First-principles data

ErGa6 [#125] by linear response in r2SCAN -> electron-phonon coupling λ 0.53
Ba3Hf2O7 [#139], temperature: 300 by Boltzmann equation in PET-MAD, on a structure that the potential relaxed and DFT didn't -> mean lattice thermal conductivity at 300 K by the Boltzmann equation in a learned potential 4.70 W/(m K), lattice thermal conductivity in its best direction at 300 K by the Boltzmann equation in a learned potential 5.57 W/(m K), lattice thermal conductivity in its worst direction at 300 K by the Boltzmann equation in a learned potential 2.95 W/(m K), ratio of the best direction's lattice thermal conductivity to the worst's at 300 K by the Boltzmann equation in a learned potential 1.89, mean lattice thermal conductivity with one isotope of each element at 300 K by the Boltzmann equation in a learned potential 4.71 W/(m K), mean width of the phonons, as a share of their frequency, at 300 K by the Boltzmann equation in a learned potential 2.42 %
CsRu(CN)3 [P4bm], (100) surface by r2SCAN+rVV10 -> surface energy 0.89 J/m2
NaSrCu2Sb2 [#164] by r2SCAN+rVV10 -> shear modulus 25 GPa, Young's modulus 64 GPa